{"formula": "PtCu", "sg": "P4/mmm", "xc": "r2SCAN meta-GGA", "G [GPa]": 64, "Young modulus [GPa]": 176}
{"formula": "Ba7I2F12", "sg": "I4/mmm", "xc": "r2SCAN meta-GGA", "G [GPa]": 19, "Young modulus [GPa]": 46}
{"formula": "AgTe5", "sg": "Cmcm", "xc": "r2SCAN+D4", "G [GPa]": 12, "Young modulus [GPa]": 34}
{"formula": "CoTc3", "sg": "R-3m, no. 166", "xc": "r2SCAN meta-GGA", "G [GPa]": 142, "Young modulus [GPa]": 365}